Calculated properties

| compound | case | functional | d_avg(Cr–OH) [Å] | Cr–water bond distance (avg.) [Å] | avg. no. of H-bonds donated to outer H₂O | mean number of HOH···solute hydrogen bonds from the outer waters |
|---|---|---|---|---|---|---|
| [Cr(OH)(H₂O)₄]⁺ cation in water | square pyramidal, quintet | B3LYP-D4/C-PCM with 12 explicit outer waters | 1.998 | 2.173 | 8 | 3.5 |